## bare (0001) face of alpha-phase Al$_{2}$O$_{3}$, reaction Al* + 3 CH3OH(g) → Al vacancy holding 3 H + Al(OCH3)3(g) at a top Al atom (originally bonded to 3 O), 1.37 nm² cell
ωB97M-V//r²SCAN+rVV10 results
remark: r2SCAN+rVV10 missed its lab check on which materials etch
overall energy of reaction per atom etched: -0.37 eV

## bare (10$\bar{1}$0) face of hexagonal wurtzite ZnO, reaction Zn* + 2 HCl(g) + 2 THF(g) → Zn vacancy holding 2 H + ZnCl2(THF)2(g) at a top Zn atom (originally bonded to 3 O), 1.34 nm² cell
RPBE//r²SCAN+rVV10 results
remark: not checked against measurements
overall energy of reaction per atom etched: -2.14 eV

## AlF$_{3}$ (amorphous), reaction Al* + 3 F* + 2 Hhfac(g) → Al vacancy + AlF(hfac)2(g) + 2 HF(g) at a top Al atom (originally bonded to 5 F), 1.39 nm² cell
rev-vdW-DF2//r²SCAN+rVV10 results
remark: r2SCAN+rVV10 missed its lab check on which materials etch; one site of one small amorphous model
overall energy of reaction per atom etched: 2.86 eV

## (110) facet of ZnF$_{2}$, reaction Zn* + 2 F* + 2 SiI4(g) → Zn vacancy + ZnI2(g) + 2 SiFI3(g) at a top Zn atom (originally bonded to 5 F), 1.65 nm² cell
rev-vdW-DF2//r²SCAN+rVV10 results
remark: r2SCAN+rVV10 missed its lab check on which materials etch
overall energy of reaction per atom etched: 0.39 eV